Calculated properties

Within HSE06 on r2SCAN geometries, an O atom (of a hydroxyl; neighbours Ga at 1.89 Å (which has 4 O), Zn at 2.01 Å (5 O); H at 0.971 Å; 0.97 Å from the defect) at interstitial H (charge +1; as a hydroxyl; nearest metals Zn at 2.2 Å, Ga at 2.4 Å, In at 2.7 Å, Ga at 2.8 Å and In at 2.9 Å) in non-crystalline InGaZnO4 (remark: such values missed their lab check; a learned potential made the glass) is found to have a quadrupole coupling C_Q of ¹⁷O of -6.43 MHz and a field-gradient asymmetry η of 0.52.
Within HSE06 on r2SCAN geometries, an O atom (bonded to 1 Ga and 2 Zn; 3.02 Å from the defect) at an O vacancy holding one H (charge -1; as H on metal; the missing O was bonded to 4 Zn; nearest metals Zn at 1.4 Å, Zn at 1.6 Å, Zn at 1.8 Å, Zn at 2.2 Å and Zn at 3.6 Å) in amorphous gallium zinc oxide with an atomic Ga:Zn ratio of 1:5 (remark: such values missed their lab check; a learned potential made the glass; metals trap two of the electrons, and in HSE06 such forms are almost never as stable as charge +1; the sign means little, as η is near 1) is found to have a quadrupole coupling C_Q of ¹⁷O of 3.56 MHz.